compound  symmetry  system  functional  remark  formation energy [eV per atom]
cubic BaAlF₆  Fm3̄m, No. 225  -  DFT (LDA)  -  -3.43
monoclinic ordered Zn₂Sn₀.₅Ge₀.₅O₄  C2/m, No. 12  -  N12  -  -1.50
monoclinic Ta₂VCo₂Mo  C2/m, No. 12  -  DFT-r2SCAN  -  -0.07
monoclinic NaAuO₂  C2/m, No. 12  -  optB86b-vdW  -  -0.93
orthorhombic ZnAlB₄  Immm, No. 71  -  DFT-HSE06  doubtful: it includes the strain energy of another functional's geometry  0.10
monoclinic Sc₂InBN₄  Pm, No. 6  -  RPA@r2SCAN  -  -0.85
cubic HfRu₂In  Fm3̄m, No. 225  -  rev-vdW-DF2  -  -0.40
tetragonal BaLaRu₂Ge₂  P4mm, No. 99  -  PET-OMAD-S (machine-learned potential)  -  -0.56
tetragonal Sb₂Te  P4/nmm, No. 129  -  r2SCAN+D3(BJ)  -  0.19
MgZnSSe  P-4m2  -  PET-OMat-S (machine-learned potential)  -  -1.03
RbInSe  Cmcm  -  BEEF-vdW  -  -0.82
orthorhombic Ca₂MgRu₂  Immm, No. 71  -  DFT-r2SCAN  -  0.02
tetragonal AlPSe₄  I4̄, No. 82  -  MACE-MPA-0 (machine-learned potential)  -  -0.38
hexagonal MoPdGa  P6̄m2, No. 187  -  DFT-HSE06  -  -0.08
La2Rh  P-3m1  -  DFT-PBEsol  -  -0.46
hexagonal KAgTe  P6̄2m, No. 189  -  BEEF-vdW  -  -0.60
rhombohedral SnPbS₂  R3̄m, No. 166  -  DFT-HSE06  -  -0.46
rhombohedral LiSbTe₂  R3̄m, No. 166  -  DFT-r2SCAN  -  -0.50
monoclinic La₂Ag₃In  Cm, No. 8  -  DFT-r2SCAN  -  -0.40
tetragonal Sc₂CuAg  P4/mmm, No. 123  -  DFT (LDA)  doubtful: it includes the strain energy of another functional's geometry  -0.28
trigonal Be₃Zn₅S₅Se₃  P3m1, No. 156  -  DFT-PBEsol  -  -0.79
orthorhombic HfVB₄  Pmmm, No. 47  (1+1) SL  DFT-PBEsol  -  -0.87
Ba4CaTe5  I4/mmm  -  r2SCAN+SOC  -  -2.04
monoclinic TiW₂O₈  C2/m, No. 12  -  DFT (LDA)  doubtful: it includes the strain energy of another functional's geometry  -2.62